Computed values

compound & symmetry & theory & remark & B_0 [GPa] \\
\hline
Sr₅BaN₃H₃ & P31m, no. 157 & hybrid DFT (HSE06) & - & 39 \\
GaZnPt₁₂Ti₂ & I4/mmm, no. 139 & SevenNet-l3i5 (machine-learned potential) & - & 215 \\
Bi₃In₃S₈ & R-3m, no. 166 & PET-OMAD-S (machine-learned potential) & doubtful: it relaxed to a cell whose proportions differ from the given one's by over 8% & 41 \\
Sn₄Au₃ & C2/m, no. 12 & DFT (r2SCAN) & - & 79 \\
In3Al2GaSb6 & P31m & DFT (r2SCAN) & - & 49 \\
InAlMg₅Ca & C2/c, no. 15 & DFT (PBEsol) & - & 39 \\
AlCoRuHf & F-43m, no. 216 & DFT (PBEsol) & - & 204 \\
NiHf₂GeSi & C2/m, no. 12 & DFT (PBEsol) & - & 169 \\
Mg2Hf2SbAs & Cmcm & DFT (r2SCAN) & - & 80 \\
Co2NiPt7Pd2 & I4mm & PET-OMat-S (machine-learned potential) & - & 198 \\
Pd₂Ca₃As₄ & C2/m, no. 12 & MACE-MPA-0 (machine-learned potential) & - & 58 \\
Ir₆TiHf₃Sc₄ & Cm, no. 8 & PET-MAD-S 1.6 (machine-learned potential) & - & 148 \\